Computed values

[WC] monoclinic Al2 Ga2 N5 Sc1 [Cm, No. 8] (remark: doubtful: it includes the strain energy of another functional's geometry): E − E(C2/m ordering) = -2.869 meV atom⁻¹
[DFT (PBE)] tetragonal In1 N2 Sc1 [P4/mmm, No. 123]: E − E(C2/m ordering) = 21.87 meV atom⁻¹
[PET-OMAD-S (machine-learned potential)] monoclinic Pb4 S3 Te1 [Cc, No. 9], P1 order with 42% unlike pairs: E − E(C2/m ordering) = -0.066 meV atom⁻¹
[r2SCAN+rVV10] monoclinic C1 Hf2 N1 [C2/m, No. 12], R-3m order (remark: doubtful: it includes the strain energy of another functional's geometry): E − E(C2/m ordering) = -8.343 meV atom⁻¹